C₆H₆CuN₅ (space group Pmmn), electrons in the conduction band | r2SCAN + spin-orbit coupling | S (900 K, doping 1e+18 cm⁻³): -783 μV K⁻¹ | S (900 K, doping 1e+19 cm⁻³): -584 μV K⁻¹ | S (900 K, doping 1e+20 cm⁻³): -386 μV K⁻¹ | S (900 K, doping 1e+21 cm⁻³): -192 μV K⁻¹
InAlB₂O₆ (space group R-3), electrons in the conduction band | HSE06 + spin-orbit coupling | S (600 K, doping 1e+18 cm⁻³): -525 μV K⁻¹ | S (600 K, doping 1e+19 cm⁻³): -329 μV K⁻¹ | S (600 K, doping 1e+20 cm⁻³): -149 μV K⁻¹ | S (600 K, doping 1e+21 cm⁻³): -41 μV K⁻¹
Y₃NTe₃ (space group P2₁/c), hole transport | HSE06 + spin-orbit coupling | S (600 K, doping 1e+18 cm⁻³): 477 μV K⁻¹ | S (600 K, doping 1e+19 cm⁻³): 284 μV K⁻¹ | S (600 K, doping 1e+20 cm⁻³): 122 μV K⁻¹ | S (600 K, doping 1e+21 cm⁻³): 45 μV K⁻¹
HgZnS2 (space group Pna21) | r²SCAN | Hg RMS displacement per axis at 298 K: 0.155 Å | Zn RMS displacement per axis at 298 K: 0.117 Å | S RMS displacement per axis at 298 K: 0.110 Å